Within r2SCAN+rVV10, a neutral S monovacancy (V_S) in NpAgCsS3 [Cmcm, No. 63] (Wyckoff position 4c at (0, 0.95, 0.25), S-rich limit) is found to have an energy of formation of 2.9 eV.
Within r2SCAN, a neutral P vacancy in CdSiP2 [I-42d] (P-rich) is found to have an energy of formation of 3.0 eV.
Within r2SCAN+rVV10, a neutral Sc monovacancy (V_Sc) in ScBi3S6 [R-3, No. 148] (3b position, fractional coordinates (0, 0, 0.5), scandium-rich conditions) is found to have an energy of formation of 7.5 eV.
A neutral P monovacancy (V_P) in BaSnP2O8 [C2/m, No. 12] (phosphorus-rich environment) was studied in r2SCAN, where its energy of formation equals 12.9 eV.
Within r2SCAN, a neutral Sr vacancy in Ruddlesden-Popper Sr2SnO4 [I4/mmm] (Sr-rich) is found to have an energy of formation of 8.7 eV.
A neutral Cu vacancy in brannerite-type CuV2O6 [C2/m] (Cu-rich) was studied in r2SCAN, where its energy of formation equals 4.1 eV.
A neutral S monovacancy (V_S) in Ni3Ta4S16 [C2/m, No. 12] (S-rich chemical potentials, position 4i, (x, y, z) = (0.43, 0, 0.31)) was studied in r2SCAN+rVV10 (remark: Another defect let the crystal relax to a form that is 6 meV per atom lower, so the crystal may be unstable, though in a metal so small a gain may come from the sampling of k-points), where its energy of formation equals 0.8 eV.
A neutral vanadium monovacancy (v_V) in V3NbO8 [Cm, No. 8] (Wyckoff position 2a at (0.3, 0, 0.97), V-rich limit) was studied in r2SCAN+U, where its energy of formation equals 4.2 eV.
A neutral Mn vacancy in TiMnGe [P-62m] (Mn-rich) was studied in r2SCAN, where its energy of formation equals 1.5 eV.
Within r2SCAN, a neutral Cd monovacancy (V_Cd) in ZnCd5O6 [C2/m, No. 12] (Wyckoff position 2a at (0, 0, 0), Cd-rich limit) is found to have an energy of formation of 4.0 eV.
A neutral Sc monovacancy (V_Sc) in Sc3YO6 [Ia-3, No. 206] (scandium-rich environment) was studied in r2SCAN, where its energy of formation equals 13.2 eV.
A neutral Si monovacancy (V_Si) in Pt2LaSi2 [P4/nmm, No. 129] (2b position, fractional coordinates (0.75, 0.25, 0.5), silicon-rich conditions) was studied in r2SCAN, where its energy of formation equals 1.6 eV.